Bi2O2Se [I4/mmm, #139], under biaxial strain of +3% in the (110) plane, other dimensions fixed; SCAN+rVV10; energy relative to the unstrained cell 18.44 meV/atom; mean in-plane stress, positive in tension 5.235 GPa
Cd3Hg2Se5 [I-4m2], -1% uniaxial strain along [100]; DFT-LDA; energy relative to the unstrained cell 0.389 meV/atom; uniaxial stress, positive in tension -0.451 GPa
CaAgSeCl [R-3m, #166], (0001) in-plane biaxial strain of +3%; optB88-vdW; energy relative to the unstrained cell 6.101 meV/atom; mean in-plane stress, positive in tension 1.458 GPa
Rh7Ga [Fm-3m, #225], under uniaxial strain of +2.4% in the [001] direction; GFN1-xTB (tight binding); energy relative to the unstrained cell 4.851 meV/atom; uniaxial stress, positive in tension 4.118 GPa
δ-TiN, under biaxial strain of +1.5% in the (001) plane, other dimensions fixed; PET-MAD-S 1.6 (machine-learned potential); energy relative to the unstrained cell 8.250 meV/atom; mean in-plane stress, positive in tension 8.873 GPa
Pb2SnSSe2 [P-3m1], +2% biaxial strain in the (10-10) plane, other dimensions held; optB86b-vdW; energy relative to the unstrained cell 8.230 meV/atom; mean in-plane stress, positive in tension 2.328 GPa
PdF4 [Fdd2, #43], (001) in-plane biaxial strain of +0.8%; DFT (r2SCAN); energy relative to the unstrained cell 0.474 meV/atom; mean in-plane stress, positive in tension 0.761 GPa
TaFePtPd [I-4m2, #119], (001) in-plane biaxial strain of +1%; PET-OMat-S (machine-learned potential); energy relative to the unstrained cell 2.095 meV/atom; mean in-plane stress, positive in tension 2.272 GPa
orthorhombic CaGeO3 perovskite, under uniaxial strain of +0.5% in the [001] direction; SevenNet-l3i5 (machine-learned potential); energy relative to the unstrained cell 0.190 meV/atom; uniaxial stress, positive in tension 1.132 GPa
rutile-type IrO2, under uniaxial strain of +2% in the [110] direction; SevenNet-0 (machine-learned potential); energy relative to the unstrained cell 3.891 meV/atom; uniaxial stress, positive in tension 5.811 GPa
AgHS [Aem2], +1.5% biaxial strain in the (100) plane, other dimensions held; DFT-LDA (remark: doubtful: it relaxed to a cell whose proportions differ from the given one's by over 8%); energy relative to the unstrained cell 1.380 meV/atom; mean in-plane stress, positive in tension 1.043 GPa
HP-Bi2O3, (10-10) in-plane biaxial strain of +0.8%; DFT (r2SCAN); energy relative to the unstrained cell 0.605 meV/atom; mean in-plane stress, positive in tension 0.731 GPa
In6NP4As [R3, #146], (0001) in-plane biaxial strain of -1%; DFT (r2SCAN); energy relative to the unstrained cell 2.332 meV/atom; mean in-plane stress, positive in tension -1.578 GPa
orthorhombic NiGe, (010) in-plane biaxial strain of +0.8%; MACE-MPA-0 (machine-learned potential); energy relative to the unstrained cell 0.613 meV/atom; mean in-plane stress, positive in tension 0.889 GPa
Ga2SeTe2 [Imm2, #44], (001) in-plane biaxial strain of +1%; MACE-MPA-0 (machine-learned potential); energy relative to the unstrained cell 1.049 meV/atom; mean in-plane stress, positive in tension 0.538 GPa
BaSbO3 [R-3, #148], (11-20) in-plane biaxial strain of -1.5%; DFT (PBEsol); energy relative to the unstrained cell 4.008 meV/atom; mean in-plane stress, positive in tension -3.122 GPa